A Zn atom (neighbours O at 1.92, 1.95, 2.04 and 2.10 Å; nearest metal Zn at 2.86 Å; 4.84 Å from the defect) at an O vacancy (charge +1; the missing O was bonded to 1 Ga and 2 Zn; nearest metals Zn at 1.6 Å, Ga at 1.8 Å, Zn at 2.4 Å, Ga at 3.2 Å and Zn at 3.4 Å) in amorphous Ga-Zn oxide (Ga:Zn = 1:2) was studied in HSE06 on r²SCAN geometries (remark: not checked against measurements; a learned potential made the glass; the isotropic part lacks core polarization; this form is never the stable one in HSE06), where its ⁶⁷Zn Fermi contact coupling constant equals 4.7 MHz, its ⁶⁷Zn hyperfine coupling Axx (smallest-magnitude principal value) equals 3.9 MHz, its intermediate-magnitude ⁶⁷Zn A-tensor principal component equals 4.2 MHz and its zinc-67 principal hyperfine parameter A of largest magnitude equals 5.9 MHz.
Within r²SCAN+rVV10, InCl3 adsorbed on bare Cu(111) (coverage 1.14 per nm², intact) (remark: at best metastable, as a reacted form is lower in r2SCAN+rVV10) is found to have a deformation energy of the substrate of 0.28 eV, an adsorbate distortion energy of 0.94 eV, an interaction energy between the deformed adsorbate and the deformed surface of -3.55 eV, a nonlocal dispersion component of E_ads of -0.57 eV, an adsorption-induced change in zero-point energy of 0.00 eV and a highest harmonic wavenumber of the adsorbate of 265 cm-1.
Within HSE06 on r²SCAN geometries, an O atom (bonded to 4 In; 3.74 Å from the defect) at interstitial H (charge -1; as H on metal; nearest metals Ga at 1.7 Å, In at 1.7 Å, Ga at 2.6 Å, In at 2.9 Å and In at 3.4 Å) in a-In-Ga-O (cation ratio In:Ga = 3:1) (remark: such values missed their lab check; a learned potential made the glass; usually not the lowest form at this charge; includes a lasting rearrangement of the glass; the sign means little, as η is near 1) is found to have a NQCC C_Q for ¹⁷O of -1.62 MHz.
electron-impact cracking of GeHI₃ gas to GeHI₂⁺ + I + 2e⁻ was studied in ωB97M-V//ωB97X-D3(BJ) (remark: not checked against measurements), where its thermodynamic threshold (T = 0 K) equals 10.06 eV.
The reaction [C2H5S]* + HfCl4 → Cl* + [C2H5S]HfCl3 at a full inhibitor layer of diethyl disulfide (bound by Et2S2 → 2 C2H5S*; 2.7 per nm²) on bare W(110) (1.48 nm² cell) was studied in r²SCAN+rVV10 (remark: not checked against measurements), where its E(adsorbed products) − E(separated reactants) equals -0.37 eV and its overall reaction energy, separated reactants to separated products equals 1.04 eV.
Within r²SCAN, O-vacancy defect near the interface of an amorphous Al₂O₃ film on amorphous SiO₂ (z = 0.6 Å into a-Al₂O₃ (z = 0 at interface 1), bonding neighbors: 1 Al, 1 Si) (remark: one site in one model; a lower structure may be missing; the same calculation in HSE06 missed its lab check) is found to have a U_eff (q = +1) of -1.04 eV.
Within r²SCAN+rVV10, w-Zn₀.₆₇Mg₀.₃₃O with 4.17% Sn and 4.17% compensating vacancies on the cation sublattice (zero external stress, random alloy modelled by one Zn₂₈Mg₁₆Sn₂O₄₈ SQS) is found to have an effective CN of O of 3.9 and a mean bond length around O of 1.974 Å.
Within HSE06 on r²SCAN geometries, the shifted antiphase boundary on (110) in InAs in F-43m (after sliding sideways from the ideal structure) (remark: not checked against measurements) is found to have a fault energy per unit area of 495 mJ/m².
Within detailed balance with unit sticking on optB88-vdW//rev-vdW-DF2, Al/Ni-terminated NiAl(110) with adsorbed AlHF₂ (remark: the same calculation in rev-vdW-DF2 missed its lab check on binding energies) is found to have a log10(k_des/s⁻¹) at 200 °C of -1.9, a log10(k_des/s⁻¹) at 300 °C of 1.3 and a log10(k_des/s⁻¹) at 400 °C of 3.6.
An In atom (bonded to 6 O; 3.46 Å from the defect) at interstitial H (charge +1; as a hydroxyl; nearest metals Zn at 2.3 Å, Zn at 2.5 Å, In at 2.7 Å, Zn at 2.7 Å and In at 2.9 Å) in a-In-Zn-O (cation ratio In:Zn = 1:1) was studied in r²SCAN (remark: such values missed their lab check, which had only other elements; a learned potential made the glass; includes a lasting rearrangement of the glass), where its C_Q(¹¹⁵In) equals 274 MHz and its electric field gradient asymmetry parameter equals 0.41.
H2 adsorbed on a-HfO₂ (6.7 OH/nm²) after dissociative adsorption of MoOCl₄ into MoOCl₃* and Cl* (1.19 nm² supercell) was studied in ωB97M-V//r²SCAN+rVV10 (remark: not checked against measurements; one patch of a glass that a learned potential made; the precursor's own reaction is doubtful; the reference surface relaxed to a lower form), where its adsorption energy of the intact molecule, negative when bound equals -0.04 eV.
Within ωB97X-D3(BJ), gaseous Si(NH2)(OMe)⁻ (doublet, anion of: amido(methoxo)silicon) (remark: more diffuse functions might bind the anion more; the ion is at best metastable) is found to have a net Hirshfeld charge on the Si atom of -0.32 e, a sum of Hirshfeld atomic charges in the amido ligand of -0.28 e, a Hirshfeld charge of the OMe group of -0.39 e, a Hirshfeld spin population on the Si atom of 0.81, a Hirshfeld ρ_spin(NH2) of 0.08 and a Hirshfeld spin population on the methoxy ligand of 0.12.